{"formula": "cubic Sr2PdAg", "sg": "#225", "case": "(1 1 0) face, slab thickness = 5.3 Å", "xc": "PBEsol", "calculated band-gap energy [eV]": 0.00}
{"formula": "Hf2CoSn", "sg": "P21/m", "case": "(010) surface, 3.6 Å film", "xc": "HSE06", "calculated band-gap energy [eV]": 0.00}
{"formula": "tetragonal WCoPt2", "sg": "#139", "case": "(1 0 0) face, slab thickness = 5.7 Å", "xc": "r²SCAN+rVV10", "calculated band-gap energy [eV]": 0.00}
{"formula": "MgSO4", "sg": "I41/amd", "xc": "TASK", "calculated band-gap energy [eV]": 8.60}
{"formula": "ZrNb2Mo2", "case": "(001) film, about 9 Å thick (on the ordered crystal's own axes), with W for the outermost Mo", "xc": "r2SCAN", "calculated band-gap energy [eV]": 0.00}
{"formula": "tetragonal PbTe3", "sg": "#129", "case": "(1 0 0) face, slab thickness = 13.4 Å", "xc": "HSE06", "calculated band-gap energy [eV]": 0.00}
{"formula": "tetragonal W5Mo3", "sg": "#123", "case": "(1 1 0) face, slab thickness = 8.9 Å", "xc": "HSE12s", "calculated band-gap energy [eV]": 0.00}
{"formula": "monoclinic Sn4Ge4Se5Te3", "sg": "#6", "xc": "HSE06", "calculated band-gap energy [eV]": 0.98}
{"formula": "monoclinic La3Au2As4", "sg": "#12", "case": "(1 1 0) face, slab thickness = 7.9 Å", "xc": "LDA", "calculated band-gap energy [eV]": 0.00}
{"formula": "monoclinic Ba2AgCu", "sg": "#11", "xc": "HSE06", "calculated band-gap energy [eV]": 0.00}
{"formula": "Y2Ag2S2TeSe", "sg": "P1", "xc": "HSE06", "calculated band-gap energy [eV]": 1.58}
{"formula": "cubic dicalcium stannide", "case": "(1 1 0) face, slab thickness = 10.6 Å", "xc": "PBEsol+D3(BJ)", "calculated band-gap energy [eV]": 0.72, "experiment": "bulk Ca2Sn (Pnma): band gap 0.9 eV (298 K, from conductivity slope or optical absorption edge, not stated which)"}
{"formula": "YAuCuIn", "case": "(110) film, about 10 Å thick, with Cd for the outermost Au", "xc": "HSE06", "calculated band-gap energy [eV]": 0.00}
{"formula": "monoclinic Ta2WMo6", "sg": "#12", "case": "(1 1 0) face, slab thickness = 8.4 Å", "xc": "HSE06", "calculated band-gap energy [eV]": 0.00}
{"formula": "orthorhombic LaAuS2", "sg": "#51", "xc": "HISS", "calculated band-gap energy [eV]": 0.95}
{"formula": "rhombohedral Ba2Pd6SiAs", "sg": "#166", "case": "(11-20) face, slab thickness = 10.0 Å", "xc": "v2-sregTM", "calculated band-gap energy [eV]": 0.00}
{"formula": "rhombohedral neptunyl fluoride", "sg": "#166", "case": "2D sheet, 2-layer stack", "xc": "HSE06+D3(BJ)", "calculated band-gap energy [eV]": 3.57}
{"formula": "tetragonal MnFeAl", "sg": "#129", "case": "(1 0 0) face, slab thickness = 5.6 Å", "xc": "PBEsol", "calculated band-gap energy [eV]": 0.00}
{"formula": "monoclinic AgGa2Al3", "sg": "#12", "case": "(0 1 0) face, slab thickness = 8.7 Å", "xc": "PBEsol", "calculated band-gap energy [eV]": 0.00}
{"formula": "trigonal PtPd2Te3Se3", "sg": "#156", "case": "(11-20) face, slab thickness = 7.8 Å", "xc": "r2SCAN", "calculated band-gap energy [eV]": 0.00}
{"formula": "monoclinic Nb2MoTe6", "sg": "#12", "case": "2D sheet, layer count 1", "xc": "HSE06+D3(BJ)", "calculated band-gap energy [eV]": 0.00}
{"formula": "Pt2NiPdAu2Ga2", "sg": "P4mm", "xc": "HSE12s", "calculated band-gap energy [eV]": 0.00}
{"formula": "Sc2Co3Sn2", "sg": "Cm", "xc": "r2SCAN", "calculated band-gap energy [eV]": 0.00}
{"formula": "tetragonal Mg4Au5Al", "sg": "#123", "case": "(1 0 1) face, slab thickness = 12.7 Å", "xc": "PBEsol", "calculated band-gap energy [eV]": 0.00}